First-principles data

Crystal	Space group	Functional	Result
tetragonal VRhIrGa	I-4m2	r2SCAN	number of electrons in occupied 4s states per Ga atom 1.2; Ga 4s-band center vs. EF (occupied states) -7.86 eV; number of electrons in occupied 4p states per Ga atom 2.4; Ga 4p-band center vs. EF (occupied states) -4.29 eV
tetragonal Ta3W2Fe	P4/mmm	r2SCAN	number of electrons in occupied 5d states per Ta atom 4.0; Ta 5d-band center vs. EF (occupied states) -2.43 eV; number of electrons in occupied 5d states per W atom 5.0; W 5d-band center vs. EF (occupied states) -2.24 eV; number of electrons in occupied 3d states per Fe atom 6.8; Fe 3d-band center vs. EF (occupied states) -2.16 eV
monoclinic Sc8Zr2In	C2/m	r2SCAN	number of electrons in occupied 5p states per In atom 3.0; In 5p-band center vs. EF (occupied states) -1.84 eV
ScPd4In	C2/m	r2SCAN	number of electrons in occupied 5p states per In atom 2.2; In 5p-band center vs. EF (occupied states) -3.39 eV
Ce2NpN2Se2	C2/m	r2SCAN	number of electrons in occupied 5d states per Ce atom 1.4; Ce 5d-band center vs. EF (occupied states) -3.69 eV; number of electrons in occupied 4f states per Ce atom 1.2; Ce 4f-band center vs. EF (occupied states) -0.47 eV; number of electrons in occupied 6d states per Np atom 1.8; Np 6d-band center vs. EF (occupied states) -3.97 eV
AgZnNiF6	C2/c	r2SCAN+U	number of electrons in occupied 2p states per F atom 5.7; occupied F 2p band center relative to the valence band maximum -3.45 eV
hexagonal CaMo13P9	P-6m2	r2SCAN	number of electrons in occupied 4d states per Mo atom 5.4; Mo 4d-band center vs. EF (occupied states) -3.08 eV; number of electrons in occupied 3p states per P atom 3.4; P 3p-band center vs. EF (occupied states) -5.06 eV
Ti2Co2Ga	P4/mbm	r2SCAN	number of electrons in occupied 4p states per Ga atom 2.6; Ga 4p-band center vs. EF (occupied states) -3.20 eV
Ba2SbBr	C2/c	r2SCAN+rVV10	number of electrons in occupied 5p states per Ba atom 6.0; occupied Ba 5p band center relative to the valence band maximum -13.44 eV; number of electrons in occupied 5s states per Sb atom 1.8; occupied Sb 5s band center relative to the valence band maximum -7.44 eV; number of electrons in occupied 5p states per Sb atom 5.0; occupied Sb 5p band center relative to the valence band maximum -0.63 eV
monoclinic CaAu11Al	C2/m	r2SCAN	number of electrons in occupied 5d states per Au atom 9.8; Au 5d-band center vs. EF (occupied states) -4.52 eV; number of electrons in occupied 3p states per Al atom 2.6; Al 3p-band center vs. EF (occupied states) -4.55 eV
hexagonal HfAgSi	P-6m2	r2SCAN	number of electrons in occupied 5d states per Hf atom 3.3; Hf 5d-band center vs. EF (occupied states) -2.80 eV; number of electrons in occupied 4d states per Ag atom 9.6; Ag 4d-band center vs. EF (occupied states) -6.39 eV; number of electrons in occupied 3p states per Si atom 3.1; Si 3p-band center vs. EF (occupied states) -4.04 eV
orthorhombic Mg5Sn2Ge2	Cmce	r2SCAN	number of electrons in occupied 4p states per Ge atom 4.0; Ge 4p-band center vs. EF (occupied states) -3.14 eV
orthorhombic FeNiPd4	Cmmm	r2SCAN	number of electrons in occupied 3d states per Fe atom 6.4; Fe 3d-band center vs. EF (occupied states) -4.06 eV; number of electrons in occupied 3d states per Ni atom 8.7; Ni 3d-band center vs. EF (occupied states) -2.10 eV; number of electrons in occupied 4d states per Pd atom 9.3; Pd 4d-band center vs. EF (occupied states) -3.05 eV
tetragonal Ti5Ir4In	P4/mmm	r2SCAN	number of electrons in occupied 5p states per In atom 2.5; In 5p-band center vs. EF (occupied states) -3.23 eV
orthorhombic La6Ga2Bi	Immm	r2SCAN	number of electrons in occupied 4p states per Ga atom 2.2; Ga 4p-band center vs. EF (occupied states) -1.23 eV; number of electrons in occupied 6s states per Bi atom 1.6; Bi 6s-band center vs. EF (occupied states) -10.90 eV; number of electrons in occupied 6p states per Bi atom 3.6; Bi 6p-band center vs. EF (occupied states) -2.57 eV
SrPtSnSi2	I4mm	r2SCAN	number of electrons in occupied 5d states per Pt atom 9.0; Pt 5d-band center vs. EF (occupied states) -4.36 eV; number of electrons in occupied 5s states per Sn atom 1.4; Sn 5s-band center vs. EF (occupied states) -7.71 eV; number of electrons in occupied 5p states per Sn atom 3.0; Sn 5p-band center vs. EF (occupied states) -3.40 eV
orthorhombic Co3RuGa4	Pmmm	r2SCAN	number of electrons in occupied 3d states per Co atom 8.0; Co 3d-band center vs. EF (occupied states) -1.76 eV; number of electrons in occupied 4d states per Ru atom 7.6; Ru 4d-band center vs. EF (occupied states) -2.49 eV; number of electrons in occupied 4s states per Ga atom 1.0; Ga 4s-band center vs. EF (occupied states) -7.73 eV
NaTa3O8	Ibam	r2SCAN	number of electrons in occupied 5d states per Ta atom 2.3; occupied Ta 5d band center relative to the valence band maximum -3.87 eV; number of electrons in occupied 2p states per O atom 4.9; occupied O 2p band center relative to the valence band maximum -2.53 eV
orthorhombic CuAuIn	Imma	r2SCAN	number of electrons in occupied 5p states per In atom 2.2; In 5p-band center vs. EF (occupied states) -3.98 eV
triclinic C8H8NO9Pr	P-1	r2SCAN+rVV10	number of electrons in occupied 2p states per N atom 3.7; occupied N 2p band center relative to the valence band maximum -6.48 eV; number of electrons in occupied 1s states per H atom 0.5; occupied H 1s band center relative to the valence band maximum -6.74 eV; number of electrons in occupied 5d states per Pr atom 1.1; occupied Pr 5d band center relative to the valence band maximum -4.20 eV
tetragonal YAu2Ge2	I4/mmm	r2SCAN	number of electrons in occupied 4d states per Y atom 2.1; Y 4d-band center vs. EF (occupied states) -2.81 eV; number of electrons in occupied 5d states per Au atom 9.6; Au 5d-band center vs. EF (occupied states) -5.51 eV; number of electrons in occupied 4s states per Ge atom 1.4; Ge 4s-band center vs. EF (occupied states) -9.62 eV
tetragonal Ti2AuGa2	P4/mbm	r2SCAN	number of electrons in occupied 4p states per Ga atom 2.6; Ga 4p-band center vs. EF (occupied states) -3.49 eV
monoclinic Cs2MgHg2Te4	C2/m	r2SCAN+rVV10	number of electrons in occupied 5p states per Cs atom 6.0; occupied Cs 5p band center relative to the valence band maximum -8.80 eV; number of electrons in occupied 5d states per Hg atom 10; occupied Hg 5d band center relative to the valence band maximum -6.85 eV; number of electrons in occupied 5s states per Te atom 1.9; occupied Te 5s band center relative to the valence band maximum -10.64 eV
CoZnSb	F-43m	r2SCAN	number of electrons in occupied 5p states per Sb atom 3.8; Sb 5p-band center vs. EF (occupied states) -3.91 eV